harmonic transition-state theory on rev-vdW-DF2 run on CHCHCHCO + O → CCHCHCO + OH reaction with all species adsorbed on Ru(0001) (remark: this method missed its lab check on barriers) finished: log10 of the forward rate constant in s⁻¹ (200 °C, per site at unit coverages) = -1.4, log10 of the forward rate constant in s⁻¹ (300 °C, per site at unit coverages) = 1.2, log10 of the forward rate constant in s⁻¹ (400 °C, per site at unit coverages) = 3.1, log10 of the backward rate constant in s⁻¹ (300 °C, per site at unit coverages) = 4.0